{"compound": "In₄P₃As", "space_group": "No. 6", "system": "neutral indium vacancy defect (site 8 of 8), pure-element reservoirs, 32-atom supercell", "method": "r2SCAN+rVV10+SOC", "remark": "doubtful: it includes the strain energy of another functional's geometry", "formation energy [eV]": 4.26}
{"compound": "Ca₂PbI₆", "space_group": "No. 162", "system": "neutral iodine vacancy defect, pure-element reservoirs, 27-atom supercell", "method": "r2SCAN+rVV10", "formation energy [eV]": 3.45}
{"compound": "ZrCl", "system": "neutral Cl-on-Zr antisite in a sheet, 36-atom cell, Zr-rich", "method": "SevenNet-l3i5 (machine-learned potential)", "formation energy [eV]": 1.71}
{"compound": "Au5Ag4", "space_group": "I4/mmm", "system": "neutral Ag interstitial, 27-atom cell, Au-rich", "method": "HSE06", "remark": "doubtful: it includes the strain energy of another functional's geometry", "formation energy [eV]": 5.28}
{"compound": "SnSi3", "space_group": "P3m1", "system": "neutral Si interstitial, 48-atom cell, Si-rich", "method": "PET-OMAD-S (machine-learned potential)", "formation energy [eV]": 2.02}
{"compound": "Cs₂Li₂ThSe₄", "space_group": "No. 12", "system": "neutral lithium vacancy defect, pure-element reservoirs, 27-atom supercell", "method": "PBEsol", "formation energy [eV]": 3.25}
{"compound": "Cu₆SnO₈", "space_group": "No. 225", "system": "neutral copper vacancy defect, pure-element reservoirs, 30-atom supercell", "method": "PBEsol", "formation energy [eV]": 1.41}
{"compound": "In₃Al₂N₅", "space_group": "No. 166", "system": "neutral indium vacancy defect (site 2 of 2), pure-element reservoirs, 40-atom supercell", "method": "LDA", "remark": "doubtful: it includes the strain energy of another functional's geometry", "formation energy [eV]": 4.20}
{"compound": "La₄As₂TeS", "space_group": "No. 74", "system": "neutral tellurium vacancy defect, pure-element reservoirs, 32-atom supercell", "method": "SevenNet-0 (machine-learned potential)", "formation energy [eV]": 3.62}
{"compound": "MgCdZn₂Se₄", "space_group": "No. 156", "system": "neutral magnesium on the cadmium site, pure-element reservoirs, 32-atom supercell", "method": "r2SCAN", "formation energy [eV]": -1.48}
{"compound": "NbW₃Se₅Te₃", "space_group": "No. 8", "system": "neutral tellurium vacancy defect (site 3 of 3), pure-element reservoirs, 24-atom supercell", "method": "HSE06", "remark": "doubtful: it includes the strain energy of another functional's geometry", "formation energy [eV]": 2.67}
{"compound": "Y₃Pd₂", "space_group": "No. 148", "system": "neutral hydrogen interstitial, 30-atom supercell, Y-rich conditions", "method": "PBEsol", "formation energy [eV]": -0.95}
{"compound": "Hf2GeSiO8", "space_group": "C2", "system": "neutral O vacancy (next to 1 Si), 24-atom cell, from the pure elements", "method": "MS2", "remark": "doubtful: it includes the strain energy of another functional's geometry", "formation energy [eV]": 6.06}
{"compound": "ZnGa₅O₈", "space_group": "No. 119", "system": "neutral hydrogen interstitial, pure-element reservoirs, 28-atom supercell", "method": "LDA", "remark": "doubtful: it includes the strain energy of another functional's geometry", "formation energy [eV]": 0.36}
{"compound": "Zr3Ti2Pt3", "space_group": "P63/mcm", "system": "neutral Zr interstitial, 32-atom cell, from the pure elements", "method": "PBEsol", "formation energy [eV]": 2.50}
{"compound": "HgZn₅S₃Te₃", "space_group": "No. 156", "system": "neutral tellurium self-interstitial, pure-element reservoirs, 36-atom supercell", "method": "PET-OMat-S (machine-learned potential)", "formation energy [eV]": 1.53}
{"compound": "Ga₄PAs₃", "space_group": "No. 115", "system": "neutral phosphorus on the arsenic site (site 2 of 2), pure-element reservoirs, 32-atom supercell", "method": "r2SCAN", "formation energy [eV]": -0.10}
{"compound": "MoRuIrO₆", "space_group": "No. 156", "system": "neutral hydrogen interstitial, pure-element reservoirs, 36-atom supercell", "method": "MS-PBEl", "remark": "doubtful: it includes the strain energy of another functional's geometry", "formation energy [eV]": 1.37}
{"compound": "Sc3C2Sb", "space_group": "P63/mmc", "system": "neutral Sb-on-Sc antisite (3-fold site), 36-atom cell, from the pure elements", "method": "r2SCAN+SOC", "remark": "doubtful: it includes the strain energy of another functional's geometry", "formation energy [eV]": 2.33}
{"compound": "W2Se3Te", "space_group": "Pmm2", "system": "neutral W vacancy (site 4 of 4), 24-atom cell, from the pure elements", "method": "HSE06", "remark": "doubtful: it includes the strain energy of another functional's geometry", "formation energy [eV]": 4.41}
{"compound": "NbMo₂Pt₄Al₄", "space_group": "No. 8", "system": "neutral molybdenum vacancy defect (next to 6 Al and 6 Pt), pure-element reservoirs, 33-atom supercell", "method": "LDA", "remark": "doubtful: it includes the strain energy of another functional's geometry", "formation energy [eV]": 0.72}
{"compound": "YAu2GaAl", "space_group": "P4/nmm", "system": "neutral Ga vacancy, 30-atom cell, from the pure elements", "method": "PBEsol", "formation energy [eV]": 1.50}
{"compound": "Al₂Te₂ClBr", "space_group": "No. 8", "system": "neutral chlorine vacancy defect, pure-element reservoirs, 36-atom supercell", "method": "HSE06+D3(BJ)", "remark": "doubtful: it includes the strain energy of another functional's geometry", "formation energy [eV]": 3.75}
{"compound": "Y6NiIn2", "space_group": "P-62m", "system": "neutral Y interstitial, 27-atom cell, from the pure elements", "method": "PBEsol", "formation energy [eV]": 1.96}